## InTi5, (010) film, ~12 Å thick
GGA-PBEsol results
a-axis length: 4.053 angstrom
b: 4.090 angstrom
average nearest-neighbour interatomic distance: 2.816 angstrom
thickness between the outermost atoms: 10.26 angstrom

## S3SeSn2 (P3m1), point defect Cl(S) (site 4 of 6), 1 of 18 replaced
r2SCAN+D3(BJ) results
a-axis length: 3.715 angstrom
unit cell dimension c: 24.00 angstrom
avg. dopant–NN distance (3 neighbors): 2.766 angstrom
ΔV/V (per-atom volumes): 0.410 %

## Au3Ca2Ga4In (P-4m2)
r²SCAN results
a-axis length: 4.311 angstrom
unit cell dimension c: 11.18 angstrom

## BaCaAu2 (Fm-3m)
r²SCAN results
a-axis length: 7.656 angstrom

## BiZr (P213)
r²SCAN results
a-axis length: 5.812 angstrom

## SSe3Si2 (Cm), point defect Sb(Se) (site 3 of 3), 1 of 18 replaced
HSE06+D3 results
a-axis length: 12.02 angstrom
b: 5.795 angstrom
unit cell dimension c: 5.757 angstrom
avg. dopant–NN distance (2 neighbors): 2.564 angstrom
ΔV/V (per-atom volumes): 0.657 %

## Mg2ScSn (P4/mmm), point defect Sb(Sn), 1 of 8 replaced
r²SCAN results
a-axis length: 4.356 angstrom
unit cell dimension c: 4.562 angstrom
avg. dopant–NN distance (12 neighbors): 3.148 angstrom
ΔV/V (per-atom volumes): -0.008 %

## CaI4Sr (P2/m)
HSE06+D3 results
a-axis length: 7.148 angstrom
b: 4.648 angstrom
unit cell dimension c: 8.082 angstrom
ρ_calc: 3.929 g/cm3
average nearest-neighbour interatomic distance: 3.178 angstrom
β (conventional cell): 90.16 degrees

## BaGeIr (P213), point defect Cs(Ba), 1 of 8 replaced
r²SCAN results
a-axis length: 6.776 angstrom
avg. dopant–NN distance (11 neighbors): 3.606 angstrom
ΔV/V (per-atom volumes): 0.774 %

## BiIrS (P213), point defect Sn(Bi), 1 of 16 replaced
r²SCAN results
a-axis length: 6.178 angstrom
avg. dopant–NN distance (4 neighbors): 2.640 angstrom
ΔV/V (per-atom volumes): -0.369 %

## ferroelectric orthorhombic HfO2, point defect H(O) (4-fold site), 12.5% H-doped
HSE results
a-axis length: 5.245 angstrom
b: 5.068 angstrom
unit cell dimension c: 5.001 angstrom
ΔV/V (per-atom volumes): -0.662 %

## Cl4F2KRb (P4/mmm)
HSE results
a-axis length: 3.895 angstrom
unit cell dimension c: 7.031 angstrom
ρ_calc: 2.369 g/cm3
average nearest-neighbour interatomic distance: 2.321 angstrom
average nearest-neighbor distance around Rb (CN = 4): 2.754 angstrom
average nearest-neighbor distance around K (CN = 4): 2.754 angstrom

## Cd3Mg2S4Se (R3m), point defect Mn(Cd) (site 3 of 3), 8.33% Mn-doped
HSE results
a-axis length: 4.127 angstrom
unit cell dimension c: 50.59 angstrom
avg. dopant–NN distance (4 neighbors): 2.458 angstrom
ΔV/V (per-atom volumes): -0.638 %

## Rb2NiAs2 (C2/c), Co substituting for Ni, 1 in 6
r²SCAN results
a-axis length: 6.881 angstrom
b: 14.35 angstrom
unit cell dimension c: 5.886 angstrom
avg. dopant–NN distance (4 neighbors): 2.380 angstrom
ΔV/V (per-atom volumes): 0.089 %

## Ca2Pt3Sb (R-3m)
r²SCAN results
a-axis length: 5.630 angstrom
unit cell dimension c: 13.05 angstrom

## Bi2CaSc (R-3m)
r²SCAN results
a-axis length: 4.370 angstrom
unit cell dimension c: 22.13 angstrom
ρ_calc: 6.846 g/cm3
average nearest-neighbour interatomic distance: 3.071 angstrom
separation of the closest pair of atoms: 3.012 angstrom

## AlNb2Ru6Ti3 (Pmm2), point defect Sc(Ti) (next to 8 Ru), 1 of 6 replaced
r²SCAN results
a-axis length: 3.108 angstrom
b: 6.175 angstrom
unit cell dimension c: 9.280 angstrom
avg. dopant–NN distance (8 neighbors): 2.710 angstrom
ΔV/V (per-atom volumes): 1.021 %

## CdS3Zn2 (R3m), point defect Ga(Zn) (site 1 of 2), 1 of 8 replaced
r²SCAN results
a-axis length: 3.940 angstrom
unit cell dimension c: 29.15 angstrom
avg. dopant–NN distance (4 neighbors): 2.444 angstrom
ΔV/V (per-atom volumes): 1.714 %

## hexagonal close-packed Pd
GGA-PBEsol results
a-axis length: 2.719 angstrom
unit cell dimension c: 4.559 angstrom
ρ_calc: 12.10 g/cm3
average nearest-neighbour interatomic distance: 2.719 angstrom
average nearest-neighbor distance around Pd (CN = 12): 2.744 angstrom
measured: Pd (Fm-3m): density = 12.023 g/cm³ (296 K, annealed)

## Ag2CuIn (C2/m)
r²SCAN results
a-axis length: 5.662 angstrom
b: 5.688 angstrom
unit cell dimension c: 4.195 angstrom
ρ_calc: 9.689 g/cm3
average nearest-neighbour interatomic distance: 2.831 angstrom
average nearest-neighbor distance around In (CN = 12): 2.881 angstrom

## Cu4P2Sc (P42/mnm)
r²SCAN results
a-axis length: 7.081 angstrom
unit cell dimension c: 3.700 angstrom

## BeS3Te2Zn4 (R3m)
HSE results
a-axis length: 3.971 angstrom
unit cell dimension c: 48.95 angstrom
ρ_calc: 4.635 g/cm3
average nearest-neighbour interatomic distance: 2.394 angstrom
separation of the closest pair of atoms: 2.324 angstrom

## orthorhombic perovskite AlO3Sc, point defect Cd(Sc), 1 of 8 replaced
r²SCAN results
a-axis length: 5.239 angstrom
b: 7.230 angstrom
unit cell dimension c: 4.958 angstrom
avg. dopant–NN distance (8 neighbors): 2.378 angstrom
ΔV/V (per-atom volumes): 1.152 %

## BaFSe2Y (P4/mmm), point defect Sr(Y), 1 of 8 replaced
r²SCAN results
a-axis length: 5.608 angstrom
unit cell dimension c: 4.362 angstrom
avg. dopant–NN distance (2 neighbors): 2.405 angstrom
ΔV/V (per-atom volumes): 0.860 %